First-principles data

Compound	System	Theory	N–Zn distance to the 4 nearest Zn neighbors [Å]	k_stretch(N–Zn) for the 4 nearest Zn atoms [eV/Å²]
zinc-blende ZnSe	N_Se, q = -1	DFT-PBEsol	1.96	7.2